Computed values

According to r²SCAN, monoclinic LaSbO4 [C2/c] has a valence-band hole effective mass at an angle of 10° to a of 1.4 mₑ, an effective mass of holes at 10° to the ab-plane normal of 4.4 mₑ and a b-axis hole mass mh,b of 17 mₑ. According to r²SCAN+rVV10, K2PuHfTe4 [P2/m] has a N(EF) including spin-orbit coupling of 0.54 per eV per atom. According to r²SCAN+rVV10, monoclinic NpPb3Na2S6 [C2/m] has a separation of the two highest valence bands in the VBM spin channel of 0.00 eV. According to r²SCAN, orthorhombic VTiSi [Pnma] has a single-crystal elastic constant C44 of 121 GPa, a single-crystal elastic constant C55 of 93.9 GPa and a single-crystal elastic constant C66 of 144 GPa. At the r²SCAN level, orthorhombic Zn5RhY6 [Cmmm] shows a volume per atom of 22 Å³/atom. At the r²SCAN level, rhombohedral AlPd6Sr2P [R-3m] shows a Drude plasma frequency of 0.77 eV, a root mean square (RMS) electron velocity on the Fermi surface of 3.09 ×10⁵ m/s, a bulk resistivity × electron mean free path of 331 ×10⁻¹⁶ Ω m², a minimum plasma energy ħω_p of 0.64 eV, an ωp,max of 0.83 eV and a ρλ product along the best axis of 287 ×10⁻¹⁶ Ω m². At the r²SCAN level, cubic GaIrMnTa [F-43m] shows a bandgap pressure coefficient αP of -7.0 meV/GPa, a computed change in band gap per unit volumetric strain of 1.78 eV, a computed derivative of the smallest direct gap with respect to ln V of -0.61 eV and a bulk modulus B of 255 GPa. According to r²SCAN, tetragonal IrMnBaP2 [I-4m2] has a ρλ product along the least favorable axis of 79.9 ×10⁻¹⁶ Ω m². According to r²SCAN+rVV10 shifted to the HSE06 gap, triclinic C16H13Cl [P-1] has a long-wavelength refractive index of 1.83, an ε_inf of 3.36, a n at 589 nm of 1.89, a birefringence Δn at long wavelengths of 0.250, a birefringence Δn at 589 nm of 0.298 and a νd of 18. At the r²SCAN level, tetragonal Ga4Ti2Zr [I4/mmm] shows a bulk modulus B0 of 124 GPa. According to r²SCAN, orthorhombic Cu5PSe4Cl2 [Amm2] has an energy above the hull (EAH) of 57 meV/atom, a cohesive energy of 3.25 eV atom⁻¹ and a density of 5.27 g/cm³. At the r²SCAN level, monoclinic V2RhS4 [C2/m] shows a density of states at the Fermi level of 0.46 per eV per atom.